crystal, space group, system, theory, result
Mg2Rh2Ga3, C2/m, -, r²SCAN, crystallographic density D_x 6.644 g/cm^3; avg. NN distance r_NN 2.553 Å; cell parameter along the b axis 3.799 Å; angle β between the conventional lattice vectors a and c 110.9 °; Rh–neighbour distance averaged over the 10 closest atoms 2.681 Å
AgAuIn4, P-3m1, superlattice period 4 + 4, r²SCAN, crystallographic density D_x 9.256 g/cm^3; avg. NN distance r_NN 2.870 Å; lattice constant a 3.461 Å; c-axis lattice parameter 52.85 Å; Ag–neighbour distance averaged over the 6 closest atoms 2.903 Å; Au–neighbour distance averaged over the 6 closest atoms 2.837 Å